{"formula": "Sc4CuTe", "sg": "P21/m, No. 11", "case": "iodine atom occupying a tellurium lattice site (I_Te), 1 out of 4", "xc": "PET-OMAD-S (machine-learned potential)", "substitution energy E_sub [eV]": 1.0}
{"formula": "Ti3AlC", "sg": "R-3m, No. 166", "case": "selenium atom occupying a carbon lattice site (Se_C), 1 out of 7", "xc": "PET-OMat-S (machine-learned potential)", "substitution energy E_sub [eV]": 2.7}
{"formula": "Ta3Nb5P8", "sg": "Amm2", "case": "Ti substituting for Nb (site 3 of 4), 1 in 10", "xc": "r²SCAN+SOC", "substitution energy E_sub [eV]": -0.1}
{"formula": "Mg5In", "sg": "C2/m, No. 12", "case": "calcium atom occupying a magnesium lattice site (Ca_Mg) (site 3 of 3), 1 out of 45", "xc": "HSE", "substitution energy E_sub [eV]": 0.0}
{"formula": "Sn3Ge3Se2Te4", "sg": "P1, No. 1", "case": "antimony atom occupying a germanium lattice site (Sb_Ge) (site 3 of 3), 1 out of 6", "xc": "r²SCAN+rVV10", "remark": "doubtful", "substitution energy E_sub [eV]": 0.6}
{"formula": "Ti8C4N3O", "sg": "R-3m, No. 166", "case": "chlorine atom occupying a carbon lattice site (Cl_C) (site 1 of 2), 1 out of 8", "xc": "LDA", "remark": "doubtful: it includes the strain energy of another functional's geometry", "substitution energy E_sub [eV]": 2.4}
{"formula": "Y7Co2Te2", "sg": "Imm2, No. 44", "case": "selenium atom occupying a tellurium lattice site (Se_Te) (8-fold site), 1 out of 6", "xc": "GGA-PBEsol", "substitution energy E_sub [eV]": -0.6}
{"formula": "Ti2SiSb3", "sg": "P-4m2", "case": "Cd substituting for Sb (9-fold site), 1 in 12", "xc": "GGA-PBEsol", "substitution energy E_sub [eV]": 1.2}
{"formula": "CdI2-type SiS2", "sg": "P-3m1", "case": "Mo substituting for Si, 1 in 9", "xc": "rVV10", "substitution energy E_sub [eV]": 0.6}
{"formula": "TaS2", "sg": "R-3m", "case": "Sn substituting for Ta, 1 in 8", "xc": "rVV10", "substitution energy E_sub [eV]": 2.9}
{"formula": "MgZnS2", "sg": "Pna21, No. 33", "case": "iodine atom occupying a sulfur lattice site (I_S) (site 2 of 2), 1 out of 16", "xc": "GGA-PBEsol", "substitution energy E_sub [eV]": 2.6}
{"formula": "mitrofanovite Pt3Te4", "sg": "R-3m, No. 166", "case": "lithium atom occupying a platinum lattice site (Li_Pt) (next to 3 Pt and 3 Te), 1 out of 12", "xc": "LDA", "remark": "doubtful: it includes the strain energy of another functional's geometry", "substitution energy E_sub [eV]": 0.6}
{"formula": "Ge2Si5C", "sg": "Amm2, No. 38", "case": "oxygen atom occupying a carbon lattice site (O_C), 1 out of 4", "xc": "SevenNet-0 (machine-learned potential)", "substitution energy E_sub [eV]": -2.8}
{"formula": "chalcopyrite ZnGeP2", "sg": "I-42d", "case": "Se substituting for Zn, 1 in 8", "xc": "GGA-PBEsol", "substitution energy E_sub [eV]": 2.6}
{"formula": "La5Ru2Ga", "sg": "Fmmm, No. 69", "case": "lutetium atom occupying a lanthanum lattice site (Lu_La) (site 1 of 3), 1 out of 20", "xc": "PET-OMat-S (machine-learned potential)", "substitution energy E_sub [eV]": -0.2}
{"formula": "Ca2MgCu4Si3", "sg": "C222, No. 21", "case": "lanthanum atom occupying a calcium lattice site (La_Ca), 1 out of 6", "xc": "r²SCAN-L", "remark": "doubtful: it includes the strain energy of another functional's geometry", "substitution energy E_sub [eV]": -0.8}
{"formula": "Pt2AuCu5", "sg": "I4/mmm, No. 139", "case": "cobalt atom occupying a copper lattice site (Co_Cu) (next to 8 Cu and 4 Pt), 1 out of 20", "xc": "r²SCAN", "remark": "doubtful", "substitution energy E_sub [eV]": 0.4}
{"formula": "L12 TaCo3", "case": "hafnium atom occupying a cobalt lattice site (Hf_Co), 1 out of 24", "xc": "LDA", "remark": "doubtful: it includes the strain energy of another functional's geometry", "substitution energy E_sub [eV]": 1.4}
{"formula": "Ti3AlB4", "sg": "Pmmm, No. 47", "case": "cadmium atom occupying an aluminum lattice site (Cd_Al), 1 out of 4", "xc": "r²SCAN+SOC", "substitution energy E_sub [eV]": 0.9}
{"formula": "Pd2Ge", "sg": "P31m, No. 157", "case": "bismuth atom occupying a germanium lattice site (Bi_Ge) (site 1 of 2), 1 out of 9", "xc": "rev-vdW-DF2", "remark": "doubtful: it includes the strain energy of another functional's geometry", "substitution energy E_sub [eV]": 2.0}
{"formula": "anti-ThCr2Si2-type La2BiO2", "case": "nitrogen atom occupying an oxygen lattice site (N_O), 1 out of 10", "xc": "SevenNet-l3i5 (machine-learned potential)", "substitution energy E_sub [eV]": 3.8}
{"formula": "MgHgZn2Se4", "sg": "Cm, No. 8", "case": "silver atom occupying a mercury lattice site (Ag_Hg), 1 out of 4", "xc": "HSE", "substitution energy E_sub [eV]": 1.2}
{"formula": "titanium monosulfide", "sg": "P-6m2, No. 187", "case": "aluminum atom occupying a titanium lattice site (Al_Ti), 1 out of 18", "xc": "rev-vdW-DF2", "remark": "doubtful: it includes the strain energy of another functional's geometry", "substitution energy E_sub [eV]": 2.7}
{"formula": "Si7CGe6", "sg": "R3, No. 146", "case": "aluminum atom occupying a silicon lattice site (Al_Si) (site 2 of 3), 1 out of 14", "xc": "GGA-PBEsol", "substitution energy E_sub [eV]": 0.2}
{"formula": "Mo3VS4Te4", "sg": "Pm, No. 6", "case": "chlorine atom occupying a tellurium lattice site (Cl_Te) (site 3 of 4), 1 out of 8", "xc": "BEEF-vdW", "remark": "doubtful: it includes the strain energy of another functional's geometry", "substitution energy E_sub [eV]": -0.2}
{"formula": "Zr3Ni4Bi2Sb2", "sg": "Fmm2, No. 42", "case": "niobium atom occupying a zirconium lattice site (Nb_Zr) (site 2 of 2), 1 out of 9", "xc": "vdW-DF-C09", "remark": "doubtful: it includes the strain energy of another functional's geometry", "substitution energy E_sub [eV]": 1.7}
{"formula": "Cd2GeAs4", "sg": "Pnma, No. 62", "case": "hafnium atom occupying a cadmium lattice site (Hf_Cd), 1 out of 8", "xc": "GGA-PBEsol", "remark": "doubtful", "substitution energy E_sub [eV]": -0.1}
{"formula": "CdZn5O6", "sg": "Pm, No. 6", "case": "yttrium atom occupying a zinc lattice site (Y_Zn) (site 4 of 5), 1 out of 10", "xc": "r²SCAN-L", "remark": "doubtful: it includes the strain energy of another functional's geometry", "substitution energy E_sub [eV]": -3.5}
{"formula": "NaMg2AlS4", "sg": "I-42m, No. 121", "case": "indium atom occupying an aluminum lattice site (In_Al), 1 out of 8", "xc": "r²SCAN", "substitution energy E_sub [eV]": 1.5}
{"formula": "A15 niobium-germanium", "sg": "Pm-3n, No. 223", "case": "zinc atom occupying a niobium lattice site (Zn_Nb), 1 out of 24", "xc": "GGA-PBEsol", "substitution energy E_sub [eV]": 0.4}
{"formula": "2H-niobium disulfide", "sg": "P63/mmc, No. 194", "case": "antimony atom occupying a niobium lattice site (Sb_Nb), 1 out of 8", "xc": "HSE06+D3(BJ)", "remark": "doubtful: it includes the strain energy of another functional's geometry", "substitution energy E_sub [eV]": 4.6}
{"formula": "Ta2WSe4Te2", "sg": "P3m1, No. 156", "case": "arsenic atom occupying a selenium lattice site (As_Se) (site 2 of 4), 1 out of 16", "xc": "r²SCAN+rVV10", "substitution energy E_sub [eV]": 1.7}